- Ga2S2Te, As substituting for Te in a sheet, 1 in 12: HSE06 (remark: doubtful: it includes the strain energy of another functional's geometry) substitution energy E_sub 0.5 eV
- RhCoZnGa (space group #216), mercury-on-gallium substitution (Hg_Ga), site fraction 1/8: PBEsol (remark: doubtful) substitution energy E_sub 2.1 eV
- CoN₂O₂I (space group #62), sulfur-on-nitrogen substitution (S_N) (site 1 of 2), site fraction 1/16: GAM (remark: doubtful: it includes the strain energy of another functional's geometry) substitution energy E_sub 0.0 eV
- Y₃IrPd₂Al₃ (space group #157), gold-on-palladium substitution (Au_Pd), site fraction 1/6: PBEsol substitution energy E_sub 0.1 eV
- NbMo₃S₃Se₅ (space group #8), bromine-on-selenium substitution (Br_Se) (site 3 of 5), site fraction 1/10: rVV10 substitution energy E_sub 0.3 eV
- Ge₃Si (space group #11), arsenic-on-germanium substitution (As_Ge) (site 4 of 6), site fraction 1/24: r2SCAN substitution energy E_sub 0.5 eV
- Sr₂ScIr₄Ge₃ (space group #115), aluminum-on-germanium substitution (Al_Ge) (4-fold site), site fraction 1/12: HSE06 substitution energy E_sub -0.6 eV
- Rh₃Te₈ (space group #148), bromine-on-tellurium substitution (Br_Te) (4-fold site), site fraction 1/24: AM05 (remark: doubtful: it includes the strain energy of another functional's geometry) substitution energy E_sub 0.7 eV
- L10 NiPt (space group P4/mmm), Ga substituting for Pt, 1 in 16: r2SCAN (remark: doubtful) substitution energy E_sub -0.9 eV
- CuAl₅ (space group #164), germanium-on-aluminum substitution (Ge_Al) (site 3 of 3), site fraction 1/20: PBEsol substitution energy E_sub 0.3 eV
- IrIn3 (space group P42/mnm), Hg substituting for In (2-fold site), 1 in 24: SG4 (remark: doubtful: it includes the strain energy of another functional's geometry) substitution energy E_sub 0.0 eV
- FePtPdCu (space group I-4m2), Pb substituting for Pd, 1 in 8: PET-OMat-S (machine-learned potential) substitution energy E_sub 1.7 eV
- tetragonal YSi₂, arsenic-on-silicon substitution (As_Si), site fraction 1/20: MACE-MPA-0 (machine-learned potential) substitution energy E_sub 0.1 eV
- BaSc₂Te₄ (space group #63), zirconium-on-scandium substitution (Zr_Sc), site fraction 1/8: vdW-DF3-opt2 (remark: doubtful: it includes the strain energy of another functional's geometry) substitution energy E_sub 1.0 eV
- WTiC₂ (space group #157), niobium-on-titanium substitution (Nb_Ti) (3-fold site), site fraction 1/9: r²SCAN+rVV10 substitution energy E_sub -0.1 eV
- SiC (space group #156), iridium-on-silicon substitution (Ir_Si) (site 5 of 5), site fraction 1/20: LDA (remark: doubtful: it includes the strain energy of another functional's geometry) substitution energy E_sub 4.6 eV